{"compound": "w-AlN", "system": "N vacancy adjacent to Al-site Li, charge 0, spin 1/2, about Cs symmetry, nucleus: Al with 3 N at 1.84 to 1.85 Å, with the most spin, mean of 2 alike", "method": "r2SCAN on HSE06 geometries", "quadrupole coupling constant CQ(²⁷Al) [MHz]": 20.1, "Voronoi spin population of the atom [electrons]": 0.234}
{"compound": "α-Al2O3", "system": "Al-site Zn adjacent to Al-site C, charge +2, spin 1, about C1 symmetry, nucleus: Al with 6 O at 1.79 to 2.00 Å, 3.32 Å from the atom with the most spin", "method": "DD-PBE0 on HSE06 geometries", "quadrupole coupling constant CQ(²⁷Al) [MHz]": -4.50, "Voronoi spin population of the atom [electrons]": -0.009}